cristobalite-type BAsO4 by r2SCAN+rVV10 => vertical energy gap from the conduction band edge to the next band up 2.98 eV, minimum splitting between the top two valence bands near the VBM 0.00 eV, smallest principal effective mass of holes 2.52 mₑ, hole effective mass in the heaviest direction 3.39 mₑ, absolute VBM offset between spin channels 0.00 eV, energy separation between the highest and second-highest valence bands at the VBM k-point 0.30 eV
TlIn3B4O12 [R-3c] by r2SCAN+rVV10 => vertical energy gap from the conduction band edge to the next band up 1.58 eV, minimum splitting between the top two valence bands near the VBM 0.00 eV, smallest principal effective mass of holes 1.81 mₑ, hole effective mass in the heaviest direction 3.87 mₑ, absolute VBM offset between spin channels 0.00 eV, energy separation between the highest and second-highest valence bands at the VBM k-point 0.00 eV
HgLi2Cl4 [Fd-3m] by r2SCAN+rVV10 => vertical energy gap from the conduction band edge to the next band up 0.30 eV, minimum splitting between the top two valence bands near the VBM 0.00 eV, smallest principal effective mass of holes 1.77 mₑ, hole effective mass in the heaviest direction 1.77 mₑ, absolute VBM offset between spin channels 0.00 eV, energy separation between the highest and second-highest valence bands at the VBM k-point 0.00 eV
BiAg3F6 [P21/c] by r2SCAN+rVV10 => vertical energy gap from the conduction band edge to the next band up 0.70 eV, minimum splitting between the top two valence bands near the VBM 0.00 eV, smallest principal effective mass of holes 1.25 mₑ, hole effective mass in the heaviest direction 17.15 mₑ, absolute VBM offset between spin channels 0.00 eV, energy separation between the highest and second-highest valence bands at the VBM k-point 0.00 eV
SnGaF7 [P21] by r2SCAN+rVV10 => vertical energy gap from the conduction band edge to the next band up 2.62 eV, minimum splitting between the top two valence bands near the VBM 0.00 eV, smallest principal effective mass of holes 4.30 mₑ, absolute VBM offset between spin channels 0.00 eV, energy separation between the highest and second-highest valence bands at the VBM k-point 0.10 eV
TbCsTeCl2 [Pnma] by r2SCAN+rVV10 => vertical energy gap from the conduction band edge to the next band up 0.08 eV, minimum splitting between the top two valence bands near the VBM 0.00 eV, smallest principal effective mass of holes 0.29 mₑ, hole effective mass in the heaviest direction 23.27 mₑ, absolute VBM offset between spin channels 0.00 eV, energy separation between the highest and second-highest valence bands at the VBM k-point 0.05 eV
LiZnSnSbO6 [R3] by r2SCAN+rVV10 => vertical energy gap from the conduction band edge to the next band up 3.62 eV, minimum splitting between the top two valence bands near the VBM 0.13 eV, smallest principal effective mass of holes 1.72 mₑ, hole effective mass in the heaviest direction 5.34 mₑ, absolute VBM offset between spin channels 0.00 eV, energy separation between the highest and second-highest valence bands at the VBM k-point 0.34 eV
AlGaAs2O8 [P-31m] by r2SCAN+rVV10 => vertical energy gap from the conduction band edge to the next band up 2.46 eV, minimum splitting between the top two valence bands near the VBM 0.00 eV, smallest principal effective mass of holes 1.66 mₑ, hole effective mass in the heaviest direction 13.27 mₑ, absolute VBM offset between spin channels 0.00 eV, energy separation between the highest and second-highest valence bands at the VBM k-point 0.10 eV
tetragonal SrC2 [I4/mmm] by DFT-r2SCAN => vertical energy gap from the conduction band edge to the next band up 4.57 eV, minimum splitting between the top two valence bands near the VBM 1.01 eV, smallest principal effective mass of holes 2.23 mₑ, hole effective mass in the heaviest direction 3.82 mₑ, absolute VBM offset between spin channels 0.00 eV, energy separation between the highest and second-highest valence bands at the VBM k-point 1.16 eV
γ-Si3N4 [Fd-3m] by r2SCAN+rVV10 => vertical energy gap from the conduction band edge to the next band up 0.00 eV, minimum splitting between the top two valence bands near the VBM 0.00 eV, smallest principal effective mass of holes 0.88 mₑ, hole effective mass in the heaviest direction 0.88 mₑ, absolute VBM offset between spin channels 0.00 eV, energy separation between the highest and second-highest valence bands at the VBM k-point 0.49 eV
RaGeO3 [R-3m] by DFT-r2SCAN => vertical energy gap from the conduction band edge to the next band up 3.42 eV, minimum splitting between the top two valence bands near the VBM 0.14 eV, smallest principal effective mass of holes 3.59 mₑ, hole effective mass in the heaviest direction 3.76 mₑ, absolute VBM offset between spin channels 0.00 eV, energy separation between the highest and second-highest valence bands at the VBM k-point 0.32 eV
BaO [P63/mmc] by DFT-r2SCAN => vertical energy gap from the conduction band edge to the next band up 2.63 eV, minimum splitting between the top two valence bands near the VBM 0.16 eV, smallest principal effective mass of holes 1.12 mₑ, hole effective mass in the heaviest direction 1.70 mₑ, absolute VBM offset between spin channels 0.00 eV, energy separation between the highest and second-highest valence bands at the VBM k-point 0.53 eV
K2VTe3O12 [R-3m] by r2SCAN+rVV10 => vertical energy gap from the conduction band edge to the next band up 0.56 eV, minimum splitting between the top two valence bands near the VBM 1.72 eV, smallest principal effective mass of holes 6.63 mₑ, hole effective mass in the heaviest direction 14.59 mₑ, absolute VBM offset between spin channels 1.76 eV, energy separation between the highest and second-highest valence bands at the VBM k-point 1.78 eV
SiC [Aem2] by DFT-r2SCAN => vertical energy gap from the conduction band edge to the next band up 0.59 eV, minimum splitting between the top two valence bands near the VBM 0.01 eV, smallest principal effective mass of holes 0.74 mₑ, hole effective mass in the heaviest direction 1.35 mₑ, absolute VBM offset between spin channels 0.00 eV, energy separation between the highest and second-highest valence bands at the VBM k-point 0.25 eV; vs observed: SiC (phase not stated): hole mass = 1 m_e (mean value)
zincblende BeTe by r2SCAN+rVV10 => vertical energy gap from the conduction band edge to the next band up 0.67 eV, minimum splitting between the top two valence bands near the VBM 0.00 eV, smallest principal effective mass of holes 0.41 mₑ, hole effective mass in the heaviest direction 0.41 mₑ, absolute VBM offset between spin channels 0.00 eV, energy separation between the highest and second-highest valence bands at the VBM k-point 0.00 eV
Al6Ca4O13 [I-43m] by r2SCAN+rVV10 => vertical energy gap from the conduction band edge to the next band up 2.42 eV, minimum splitting between the top two valence bands near the VBM 0.00 eV, absolute VBM offset between spin channels 0.00 eV, energy separation between the highest and second-highest valence bands at the VBM k-point 0.00 eV
Ag2ZnSiS4 [Pc] by DFT-r2SCAN => vertical energy gap from the conduction band edge to the next band up 1.11 eV, minimum splitting between the top two valence bands near the VBM 0.19 eV, smallest principal effective mass of holes 0.93 mₑ, hole effective mass in the heaviest direction 1.64 mₑ, absolute VBM offset between spin channels 0.00 eV, energy separation between the highest and second-highest valence bands at the VBM k-point 0.31 eV
AgLu2LiO4 [P-3m1] by r2SCAN+rVV10 => vertical energy gap from the conduction band edge to the next band up 1.99 eV, minimum splitting between the top two valence bands near the VBM 0.54 eV, smallest principal effective mass of holes 1.79 mₑ, hole effective mass in the heaviest direction 10.14 mₑ, absolute VBM offset between spin channels 0.00 eV, energy separation between the highest and second-highest valence bands at the VBM k-point 0.72 eV
wurtzite BeSe [P63mc] by r2SCAN+rVV10 => vertical energy gap from the conduction band edge to the next band up 4.82 eV, minimum splitting between the top two valence bands near the VBM 0.00 eV, smallest principal effective mass of holes 0.70 mₑ, hole effective mass in the heaviest direction 1.15 mₑ, absolute VBM offset between spin channels 0.00 eV, energy separation between the highest and second-highest valence bands at the VBM k-point 0.00 eV
MgZn2BeS4 [Pc] by DFT-r2SCAN => vertical energy gap from the conduction band edge to the next band up 0.62 eV, minimum splitting between the top two valence bands near the VBM 0.00 eV, smallest principal effective mass of holes 0.72 mₑ, hole effective mass in the heaviest direction 1.86 mₑ, absolute VBM offset between spin channels 0.00 eV, energy separation between the highest and second-highest valence bands at the VBM k-point 0.06 eV
TlGa2B3O9 [Cc] by r2SCAN+rVV10 => vertical energy gap from the conduction band edge to the next band up 1.60 eV, minimum splitting between the top two valence bands near the VBM 0.07 eV, smallest principal effective mass of holes 1.66 mₑ, hole effective mass in the heaviest direction 13.81 mₑ, absolute VBM offset between spin channels 0.00 eV, energy separation between the highest and second-highest valence bands at the VBM k-point 0.23 eV
Dy3CdO2(BH4)2Br4F [Pm] by r2SCAN+rVV10 => vertical energy gap from the conduction band edge to the next band up 0.31 eV, minimum splitting between the top two valence bands near the VBM 0.00 eV, smallest principal effective mass of holes 1.73 mₑ, absolute VBM offset between spin channels 0.00 eV, energy separation between the highest and second-highest valence bands at the VBM k-point 0.02 eV
Zn2SbB3O9 [C2/c] by r2SCAN+rVV10 => vertical energy gap from the conduction band edge to the next band up 0.92 eV, minimum splitting between the top two valence bands near the VBM 0.00 eV, smallest principal effective mass of holes 2.59 mₑ, hole effective mass in the heaviest direction 14 mₑ, absolute VBM offset between spin channels 0.00 eV, energy separation between the highest and second-highest valence bands at the VBM k-point 0.14 eV
Al2CuLiS4 [I-4] by DFT-r2SCAN => vertical energy gap from the conduction band edge to the next band up 0.32 eV, minimum splitting between the top two valence bands near the VBM 0.00 eV, smallest principal effective mass of holes 5.01 mₑ, hole effective mass in the heaviest direction 8.91 mₑ, absolute VBM offset between spin channels 0.00 eV, energy separation between the highest and second-highest valence bands at the VBM k-point 0.08 eV
TlIn2B3O9 [C2/c] by r2SCAN+rVV10 => vertical energy gap from the conduction band edge to the next band up 1.01 eV, minimum splitting between the top two valence bands near the VBM 0.00 eV, smallest principal effective mass of holes 1.36 mₑ, hole effective mass in the heaviest direction 4.04 mₑ, absolute VBM offset between spin channels 0.00 eV, energy separation between the highest and second-highest valence bands at the VBM k-point 0.17 eV
TbCsBr4 [P-1] by r2SCAN+rVV10 => vertical energy gap from the conduction band edge to the next band up 0.48 eV, minimum splitting between the top two valence bands near the VBM 0.00 eV, smallest principal effective mass of holes 1.62 mₑ, hole effective mass in the heaviest direction 15.81 mₑ, absolute VBM offset between spin channels 0.00 eV, energy separation between the highest and second-highest valence bands at the VBM k-point 0.11 eV
Ge5O25As6 [R-3] by r2SCAN+rVV10 => vertical energy gap from the conduction band edge to the next band up 1.84 eV, minimum splitting between the top two valence bands near the VBM 0.00 eV, smallest principal effective mass of holes 3.75 mₑ, hole effective mass in the heaviest direction 10.05 mₑ, absolute VBM offset between spin channels 0.00 eV, energy separation between the highest and second-highest valence bands at the VBM k-point 0.00 eV
Ge7Si3O20 [Cmmm] by DFT-r2SCAN => vertical energy gap from the conduction band edge to the next band up 1.56 eV, minimum splitting between the top two valence bands near the VBM 0.05 eV, smallest principal effective mass of holes 1.21 mₑ, hole effective mass in the heaviest direction 2.30 mₑ, absolute VBM offset between spin channels 0.00 eV, energy separation between the highest and second-highest valence bands at the VBM k-point 0.40 eV
BeZn4S5 [I-4m2] by DFT-r2SCAN => vertical energy gap from the conduction band edge to the next band up 0.47 eV, minimum splitting between the top two valence bands near the VBM 0.00 eV, smallest principal effective mass of holes 0.66 mₑ, hole effective mass in the heaviest direction 0.89 mₑ, absolute VBM offset between spin channels 0.00 eV, energy separation between the highest and second-highest valence bands at the VBM k-point 0.00 eV
TaBiLa2O7 [Cmcm] by r2SCAN+rVV10 => vertical energy gap from the conduction band edge to the next band up 1.16 eV, minimum splitting between the top two valence bands near the VBM 0.32 eV, smallest principal effective mass of holes 1.20 mₑ, hole effective mass in the heaviest direction 3.42 mₑ, absolute VBM offset between spin channels 0.00 eV, energy separation between the highest and second-highest valence bands at the VBM k-point 0.46 eV
Sn3S2O24Se4 [P-1] by r2SCAN+rVV10 => vertical energy gap from the conduction band edge to the next band up 1.63 eV, minimum splitting between the top two valence bands near the VBM 0.01 eV, smallest principal effective mass of holes 6.72 mₑ, hole effective mass in the heaviest direction 26.55 mₑ, absolute VBM offset between spin channels 0.00 eV, energy separation between the highest and second-highest valence bands at the VBM k-point 0.13 eV
zincblende MgS by DFT-r2SCAN => vertical energy gap from the conduction band edge to the next band up 4.44 eV, minimum splitting between the top two valence bands near the VBM 0.00 eV, smallest principal effective mass of holes 1.58 mₑ, hole effective mass in the heaviest direction 1.58 mₑ, absolute VBM offset between spin channels 0.00 eV, energy separation between the highest and second-highest valence bands at the VBM k-point 0.00 eV